Calculated properties

Formula  System  Functional  Average length of the bonds to the host lattice formed by bismuth in the topmost atomic plane [Å]  avg. Bi-host bond length (Bi in atomic layer 2) [Å]  avg. Bi-host bond length (Bi in atomic layer 3) [Å]  Average Bi–host bond length in the fourth layer [Å]  Mean bond length ⟨d(Bi–host)⟩ for Bi at a site in the 6th atomic layer [Å]
bare GaSb(110) surface  neutral Bi atom on Sb's site, 1.58 nm² cell  r2SCAN+rVV10  2.72  2.71  2.72  2.70  2.70